Simulation summary

formula & space group & system & method & remark & result \\
\hline
cubic CsKTeCl6 & F-43m & - & PBEsol & doubtful: it includes the strain energy of another functional's geometry & formation energy -1.33 eV per atom \\
Cd8SSeTe6 & Pmm2 & +1% biaxial strain in the (100) plane & PBE & - & distance from selenium to the furthest atom in its first coordination sphere 2.720 angstrom; lattice strain perpendicular to the (100) planes -0.843 % \\